DFT results

a-InGaZnO$_4$ (low density, 5.53 g/cc), In atom (neighbours O at 2.03, 2.14, 2.18 and 2.25 Å; nearest metal Zn at 2.96 Å; 1.88 Å from the defect) with the most spin in its sphere at an O vacancy (charge +1; the missing O was bonded to 2 In and 2 Zn; nearest metals In at 1.9 Å, In at 2.2 Å, Zn at 2.4 Å, Zn at 3.1 Å and Zn at 3.6 Å); HSE06 on r2SCAN geometries (remark: not checked against measurements; a learned potential made the glass; this method's Ga and In couplings were 30 to 70% too small in two measured radicals; the isotropic part lacks core polarization; this form is never the stable one in HSE06); isotropic part of the ¹¹⁵In hyperfine tensor: 2801 MHz; smallest-magnitude eigenvalue of the In-115 hyperfine matrix: 2721 MHz; second-strongest principal hyperfine coupling to the indium-115 nucleus: 2724 MHz; largest-magnitude principal value of the ¹¹⁵In hyperfine tensor: 2957 MHz
amorphous phase of In-Ga-Zn-O with 5:1:6 cation stoichiometry, In atom (neighbours O at 2.08, 2.12, 2.13, 2.18 and 2.20 Å; nearest metal Zn at 3.04 Å; 4.82 Å from the defect) at an O vacancy (charge +1; the missing O was bonded to 2 In and 2 Zn; nearest metals In at 2.0 Å, Zn at 2.1 Å, In at 2.2 Å, Zn at 2.6 Å and Ga at 3.6 Å); LAK on r2SCAN geometries (remark: not checked against measurements; a learned potential made the glass; the isotropic part lacks core polarization; this form is never the stable one in HSE06); isotropic part of the ¹¹⁵In hyperfine tensor: 21.0 MHz; smallest-magnitude eigenvalue of the In-115 hyperfine matrix: 19.9 MHz; second-strongest principal hyperfine coupling to the indium-115 nucleus: 20.0 MHz; largest-magnitude principal value of the ¹¹⁵In hyperfine tensor: 23.2 MHz
amorphous phase of In-Ga-Zn-O with 3:2:1 cation stoichiometry, In atom (neighbours O at 2.11, 2.14, 2.19, 2.20, 2.21 and 2.38 Å; nearest metal Zn at 2.97 Å; 5.03 Å from the defect) at an O vacancy (charge +1; the missing O was bonded to 2 In and 2 Ga; nearest metals In at 2.1 Å, Ga at 2.3 Å, In at 2.3 Å, Ga at 2.4 Å and In at 3.0 Å); LAK on r2SCAN geometries (remark: not checked against measurements; a learned potential made the glass; it may ionize in a larger cell; the isotropic part lacks core polarization; this form is never the stable one in HSE06); isotropic part of the ¹¹⁵In hyperfine tensor: 177 MHz; smallest-magnitude eigenvalue of the In-115 hyperfine matrix: 176 MHz; second-strongest principal hyperfine coupling to the indium-115 nucleus: 176 MHz; largest-magnitude principal value of the ¹¹⁵In hyperfine tensor: 179 MHz
amorphous phase of In-Ga-Zn-O with 1:2:1 cation stoichiometry, In atom (neighbours O at 2.06, 2.12, 2.15, 2.20 and 2.23 Å; nearest metal Ga at 2.99 Å; 4.3 Å from the defect) at an O vacancy (charge +1; the missing O was bonded to 2 In, 1 Ga and 1 Zn; nearest metals Zn at 2.1 Å, In at 2.2 Å, In at 2.3 Å, Ga at 2.5 Å and In at 3.3 Å); r²SCAN (remark: not checked against measurements; a learned potential made the glass; this method's Ga and In couplings were 30 to 70% too small in two measured radicals; the isotropic part lacks core polarization; this form is never the stable one in HSE06); isotropic part of the ¹¹⁵In hyperfine tensor: 174 MHz; smallest-magnitude eigenvalue of the In-115 hyperfine matrix: 172 MHz; second-strongest principal hyperfine coupling to the indium-115 nucleus: 173 MHz; largest-magnitude principal value of the ¹¹⁵In hyperfine tensor: 178 MHz